## IrAl (space group Pm-3m), bound I–vacancy pair, with the vacancy on the Ir site,
r2SCAN results
remark: not checked against measurements; the real crystal is probably full of vacancies, unlike this ideal one; the small cell strains the interstitial, raising its energy
log₁₀(N_vac/N_host) for a trapped I fraction of 0.5 at T = 100 °C: -85.5
log₁₀(N_vac/N_host) for a trapped I fraction of 0.5 at T = 400 °C: -47.3
log₁₀(N_vac/N_host) for a trapped I fraction of 0.5 at T = 800 °C: -29.6